Calculated properties

compound	symmetry	system	theory	result
PSCl3	R3m, No. 160	-	r²SCAN+D4	theoretical band gap 3.75 eV
YbNiSi (ytterbium nickel silicide)	Pnma, No. 62	-	r²SCAN	density 8.81 g cm⁻³; energy relative to competing phases -21 meV atom⁻¹; energy of cohesion 4.49 eV/atom; electronic DOS g(EF) 1.00 per eV per atom
WGe2	I4/mmm	-	r²SCAN	formation energy per atom 0.13 eV/atom
primitive tetragonal Rh4LuB4	-	-	r²SCAN	formation energy per atom -0.62 eV/atom
LaRu3B2	P6/mmm	-	PBE	net magnetic moment μ 0.00 μ_B/atom
LaCrS3 (lanthanum chromium sulfide)	Pnma, No. 62	-	HSE06	theoretical band gap 1.28 eV
GaTaO4 (gallium tantalum oxide)	Cmmm, No. 65	gap: HSE06, wavelength: 589, thickness: 500	r²SCAN	theoretical EP at the smallest direct gap 0.00 eV
MgInGaTe4 (magnesium indium gallium telluride)	R3m, No. 160	-	r²SCAN+rVV10	theoretical smallest valence-to-conduction band separation at the same k-point 0.28 eV
NbCo3B2 (niobium cobalt boride)	P6/mmm, No. 191	-	r²SCAN	volume per atom 9.7 Å3/atom
V3O5F	Pmn21, No. 31	-	r²SCAN+U+rVV10	density 4.58 g cm⁻³
Tl3Mn3O9B2	P321, No. 150	-	r²SCAN	volume per atom 13.6 Å3/atom
Mn2O3 (manganese oxide)	R-3, No. 148	double counting: following, kelvin: 600	PBEsol+DMFT at 600 K	relative spectral weight of the magnetic ions at the poorer edge of that gap 51 %
NaYBe2F8 (sodium yttrium beryllium fluoride)	I-4, No. 82	-	HSE06	formation energy per atom -3.63 eV/atom
NaMn4O8 (sodium manganese oxide)	P41, No. 76	-	r²SCAN+U	density 4.38 g cm⁻³; energy relative to competing phases 11 meV atom⁻¹
Tl3TaSe6 (thallium tantalum selenide)	P1, No. 1	-	r²SCAN	formation energy per atom -0.52 eV/atom
EuVN2 (europium vanadium nitride)	R-3m, No. 166	-	PBE	bulk modulus 192 GPa
GdBiI6	R3	-	r²SCAN+rVV10	energy cost of exfoliation per unit area (ΔE_exf) 11.4 meV/Å²
Mg2PN3	Cmc21, No. 36	-	r²SCAN	bulk modulus 162 GPa
VFe2 intermetallic	I4/mmm, No. 139	-	PBE	formation energy per atom -0.14 eV/atom
ThNi2P2 (thorium nickel phosphide)	P4/nmm, No. 129	-	r²SCAN	net magnetic moment μ 0.00 μ_B/atom
Ag3Te4Cl	R3m, No. 160	-	r²SCAN+rVV10	net magnetic moment μ 0.00 μ_B/atom
NiMoO4 (nickel molybdenum oxide)	I41md, No. 109	-	r²SCAN+U	spin polarisation of the current along its most favourable direction 0.0 %; max. AM spin splitting 0.00 eV; average altermagnetic spin splitting 0.000 eV; energy of the lowest non-altermagnetic order relative to the lowest altermagnetic order -6.2 meV per magnetic atom
Li2BaCdBi2 intermetallic	Amm2, No. 38	-	r²SCAN	net magnetic moment μ 0.00 μ_B/atom
AlKSiS4	P4/nbm, No. 125	-	r²SCAN	volume per atom 26.5 Å3/atom